DFT results

When TaNb3C2N2 [P-6m2] is calculated with LAK, the density of states N(E) averaged over approximately E<sub>F</sub> ± 0.4 eV is 0.363 states/eV per atom.